Calculated properties

Formula & Case & Theory & Remark & Result \\
\hline
clean Si(001)-2×1 & reaction Ga(C2H5)3(g) → Ga(C2H5)2* + C2H5* (dissociative adsorption; the two halves go to facing atoms of two dimer rows) at whichever two nearby dimer atoms give the lowest path (bare Si and bare Si), 2.36 nm² cell & RPBE//r²SCAN+rVV10 & not checked against measurements & binding energy before reaction (negative if bound) 0.08 eV; E(product, best site found) − E(separated reactants) -1.75 eV \\
hydroxylated α-cristobalite SiO$_{2}$(101) with 4.9 single silanols per nm² & reaction O-H* + Ni(acac)2 → O-Ni(acac)* + Hacac (first ligand exchange), slab model with a 1.63 nm² lateral cell & HSE06-D3(BJ)//r²SCAN+rVV10 & not checked against measurements & binding energy before reaction (negative if bound) -1.45 eV; reaction energy after desorption of the gaseous product, relative to the separated reactants -0.28 eV; reaction energy excluding product desorption (separated reactants to adsorbed products) -0.77 eV; energy cost of desorbing the gaseous product from the surface 0.49 eV \\